Simulation summary

Ni<sub>2</sub>Pt<sub>3</sub>Au<sub>2</sub> intermetallic in I4/mmm | DFT-r2SCAN | enthalpy of formation: -0.06 eV atom⁻¹